{"compound": "HfZr2SiO8", "space_group": "I-42m", "system": "at 20 GPa", "method": "r²SCAN", "remark": "without LO-TO splitting", "highest Γ-point phonon frequency [cm-1]": 914}
{"compound": "ordered Ta0.5Nb1.5Se", "space_group": "P4mm", "system": "+1.5% biaxial strain in the (001) plane", "method": "HSE06+D3(BJ)", "remark": "without LO-TO splitting", "highest Γ-point phonon frequency [cm-1]": 276}
{"compound": "ordered Hg0.8Cd0.2Se0.4Te0.6", "space_group": "Imm2", "system": "+1% biaxial strain in the (010) plane, other dimensions held", "method": "Stillinger-Weber (force field)", "remark": "without LO-TO splitting", "highest Γ-point phonon frequency [cm-1]": 225}
{"compound": "Au1 Br3 I1 K1 Rb1", "space_group": "Pm", "method": "GGA-PBEsol", "remark": "without LO-TO splitting", "highest Γ-point phonon frequency [cm-1]": 180}
{"compound": "Cs1 O6 Sb1 Te1", "space_group": "P312", "method": "MACE-MPA-0 (machine-learned potential)", "remark": "without LO-TO splitting", "highest Γ-point phonon frequency [cm-1]": 647}
{"compound": "Co1 Pt1 W1", "space_group": "Imm2", "system": "+2% uniaxial strain along [010]", "method": "r²SCAN", "remark": "without LO-TO splitting", "highest Γ-point phonon frequency [cm-1]": 231}
{"compound": "C1 Se2 Ta1 V1", "space_group": "P3m1", "method": "rVV10", "remark": "without LO-TO splitting", "highest Γ-point phonon frequency [cm-1]": 559}
{"compound": "ZrTiTe6", "space_group": "Pm", "method": "r2SCAN+rVV10", "remark": "without LO-TO splitting", "highest Γ-point phonon frequency [cm-1]": 256}